r2SCAN with the gap of HSE06, with independent particles predicts that Be2Si3CN4 in Cmc21 has a largest principal refractive index in the long-wavelength limit of 2.16 and an effective single-oscillator energy of 10.3 eV. r2SCAN, from the Fermi surface gives Ac2Sb3S2 in Cmcm a ⟨ħω_p⟩ of 4.22 eV. HSE06 gives AgCuAl2Te4 in I-42m a calculated Eg of 1.49 eV. r2SCAN gives Al2B5 in C2/m a shear modulus of 111 GPa and a Young's modulus of 275 GPa. r2SCAN+rVV10 gives BSF in P63mc a shear modulus of 32 GPa and a Young's modulus of 78 GPa. r2SCAN+DMFT at 600 K gives Sr3HfV2O9 in P-3m1 (double counting: following, bands: r2scan, kelvin: 600) (remark: with mostly assumed scattering) a κe(600 K) from paramagnetic DMFT of 3.2 W/m·K. a photodiode's simulation (drift-diffusion, with HSE06's gap and AMSET on r2SCAN's bands) predicts that Bi2MoO6 in Aea2 has a PD bandwidth of 0.34 GHz, a bandwidth-efficiency product (BEP) of 0.34 GHz, a J_sat of 95.2 A/cm² and a QE at 248 nm of 100 %. r2SCAN predicts that the B2 W0.5Mo0.5(110) surface in Pm-3m has a WF of 4.70 eV. DD-r2SCANH with spin-orbit coupling predicts that beta-strontium cyanamide in R-3m has an energy by which the lowest direct gap exceeds the band gap with the DD-r2SCANH functional of 1.01 eV. r2SCAN+rVV10 predicts that Na3LiPd2H12 in P-4m2 has a magnetization M of 0.00 μB per atom. r2SCAN+rVV10 predicts that B2OS2 in P63/mmc (temperature: 300) has a r2SCAN-BTE orientationally averaged lattice thermal conductivity at 300 K in the isotopically pure limit of 53.07 W/m·K, a fractional four-phonon contribution to the inverse lifetime of heat-carrying phonons at 300 K from Boltzmann transport theory at the r2SCAN level of 6.0 % and a r2SCAN BTE mean free path Λ50 at 50% thermal conductivity accumulation at 300 K of 139.4 nm. HSE06 predicts that ReAlSi in I4mm has a Nv*K* for holes (HSE06) of 2.2, a smallest principal hole effective mass (HSE06) of 0.23 mₑ, a largest principal hole effective mass (HSE06) of 5.97 mₑ, a smallest HSE06 direct gap between the top two valence bands near the band edge of 1.15 eV, an assured HSE06 complexity factor for holes of 2.2 and an assured hole DOS mass mdh calculated with the HSE06 hybrid functional of 0.58 mₑ. r2SCAN predicts that AlGe2Si2As in P3m1 has an average volume per atom of 21.9 A^3/atom. r2SCAN predicts that zinc telluride (ZnTe) has a density of 5.61 g/cc, an energy above the lowest-energy combination of other phases of -402 meV/atom and a cohesive energy (E_coh) of 2.44 eV atom⁻¹. In experiments on it, the density is 5.54 g/cm³ (zinc blende) and the cohesive energy is 109 kcal/mol. r2SCAN gives the (0001) surface of Gd2ZnAs2O in R-3m a γ_surf of 0.51 J/m². HSE06 predicts that Li2Ti4O9 in P21/m has a magnetization M of 0.00 μB per atom.